Calculated properties

With DD-PBE0 on HSE06 geometries, we obtain for a B-for-Ge substitution (B_Ge) in alpha-quartz GeO2 (space group No. 152) (charge 0, spin 1/2, about C1 symmetry, nucleus: Ge with 4 O at 1.74 Å, 4.43 Å from the atom with the most spin) (remark: the isotropic part lacks core polarization) an isotropic ⁷³Ge hyperfine constant of 0.74 MHz and a b(⁷³Ge) (hyperfine tensor with A∥ = a + 2b) of -0.01 MHz.
With DFT-HSE06, we obtain for a B-vacancy complex (V_Ge–B_Ge) in diamond-cubic Ge (space group No. 227) (at the measured lattice, charge 0, spin 1/2, about Cs symmetry, nucleus: Ge with 3 Ge at 2.47 to 2.54 Å, 3.61 Å from the atom with the most spin, mean of 2 alike) (remark: sensitive to the k-mesh; rough, as it's sensitive to the k-mesh; the isotropic part lacks core polarization) an isotropic ⁷³Ge hyperfine constant of -34.2 MHz and a b(⁷³Ge) (hyperfine tensor with A∥ = a + 2b) of -1.15 MHz.
With DFT-HSE06, we obtain for interstitial Ge in zinc-blende SiGe (space group F-43m) (an ordered alloy, charge +1, spin 1/2, about Cs symmetry, nucleus: Ge with 3 Si at 2.39 to 2.42 Å and 1 Ge at 2.48 Å, 3.19 Å from the atom with the most spin) (remark: this charge is never the stable one; the isotropic part lacks core polarization) an isotropic ⁷³Ge hyperfine constant of -19.1 MHz and a b(⁷³Ge) (hyperfine tensor with A∥ = a + 2b) of -1.22 MHz.